ZnCu3O4 (Pm-3m, #221)
functional: SevenNet-l3i5 (machine-learned potential)
remark: doubtful: the cell and its end members may not have kept one structure
mixing energy relative to ZnO and CuO in the Fm-3m structure: -1.800 meV per atom